Calculated properties

We ran rev-vdW-DF2 on monoclinic Sn4Se3S (space group Cm) and found that its V/N is 26.3 Å3/atom.